Simulation summary

- RbTaOI₄ [C2]: HSE06+D3(BJ) bulk modulus K 19 GPa